Relaxed structures from a DFT study of the reaction O3* → O2* + O* on Ru(10-15) precovered with 2.2 tmm per nm²

They can include metastable forms and reference structures, such as a clean host or a free molecule. Learned potentials proposed many of the starting structures, and made any amorphous part.

A slab (C12H18Ru80), relaxed in rev-vdW-DF2 with the first 40 atoms held:
110
Lattice="12.5651 0 0 -1.1695 10.7792 0 0 0 22.5" pbc="T T F"
Ru 6.883 0.747 6
Ru 6.591 3.442 6
Ru 6.299 6.136 6
Ru 6.006 8.831 6
Ru 0.308 0.034 6.134
Ru 0.016 2.728 6.134
Ru -0.276 5.423 6.134
Ru -0.569 8.118 6.134
Ru 4.544 1.856 6.804
Ru 4.252 4.551 6.804
Ru 3.96 7.246 6.804
Ru 3.667 9.941 6.804
Ru 10.535 1.143 6.937
Ru 10.242 3.838 6.937
Ru 9.95 6.533 6.937
Ru 9.657 9.227 6.937
Ru 2.498 0.271 7.607
Ru 2.205 2.966 7.607
Ru 1.913 5.661 7.607
Ru 1.621 8.355 7.607
Ru 8.196 2.252 7.741
Ru 7.903 4.947 7.741
Ru 7.611 7.642 7.741
Ru 7.318 10.337 7.741
Ru 0.159 1.381 8.411
Ru -0.134 4.075 8.411
Ru -0.426 6.77 8.411
Ru -0.718 9.465 8.411
Ru 6.149 0.667 8.544
Ru 5.857 3.362 8.544
Ru 5.564 6.057 8.544
Ru 5.272 8.752 8.544
Ru 10.385 2.49 9.214
Ru 10.092 5.185 9.214
Ru 9.8 7.88 9.214
Ru 9.508 10.574 9.214
Ru 3.81 1.777 9.348
Ru 3.518 4.471 9.348
Ru 3.225 7.166 9.348
Ru 2.933 9.861 9.348
Ru 8.369 0.893 10.028
Ru 8.055 3.593 10.015
Ru 7.742 6.295 10.007
Ru 7.477 8.997 10.019
Ru 1.763 0.191 10.114
Ru 1.468 2.888 10.114
Ru 1.18 5.584 10.12
Ru 0.88 8.284 10.117
Ru 6.001 2.004 10.801
Ru 5.701 4.718 10.767
Ru 5.403 7.406 10.795
Ru 5.114 10.097 10.795
Ru 11.972 1.289 10.942
Ru 11.681 3.999 10.938
Ru 11.387 6.692 10.941
Ru 11.105 9.38 10.918
Ru 3.932 0.437 11.618
Ru 3.629 3.096 11.611
Ru 3.331 5.849 11.617
Ru 3.052 8.501 11.618
Ru 9.634 2.414 11.734
Ru 9.366 5.108 11.695
Ru 9.07 7.771 11.684
Ru 8.714 10.473 11.863
Ru 1.587 1.564 12.324
Ru 1.291 4.231 12.328
Ru 0.975 6.909 12.334
Ru 0.717 9.637 12.397
Ru 7.545 0.855 12.462
Ru 7.266 3.536 12.468
Ru 6.982 6.143 12.495
Ru 6.702 8.884 12.483
Ru 12.202 0.006 13.122
Ru 11.913 2.677 13.084
Ru 11.615 5.329 13.093
Ru 11.266 8.06 13.122
Ru 5.292 1.921 13.277
Ru 4.928 4.624 13.255
Ru 4.693 7.332 13.288
Ru 4.342 10.016 13.335
C 8.214 10.022 13.963
H 7.53 9.134 14.241
H 8.911 0.135 14.423
C 7.446 5.021 14.422
H 8.073 4.095 14.471
C 1.342 9.707 14.512
C 9.54 9.773 14.603
H 8.069 5.834 14.826
C 10.027 8.409 14.82
C 2.78 9.854 14.811
H 9.241 7.642 14.865
H 3.15 7.74 14.948
H 0.959 8.761 14.928
H 0.777 10.549 14.939
C 4.587 0.367 15.006
H 3.883 1.223 14.957
C 6.107 4.836 15.015
C 3.668 8.719 15.004
C 11.414 0.136 15.118
C 5.533 3.514 15.163
C 5.229 5.976 15.169
H 10.835 1.046 15.31
H 6.267 2.699 15.287
H 5.759 6.937 15.309
H 10.742 8.321 15.657
H 5.316 0.448 15.822
H 4.654 3.422 15.808
H 4.361 5.856 15.824
H 4.389 8.784 15.828
H 11.053 10.734 15.836
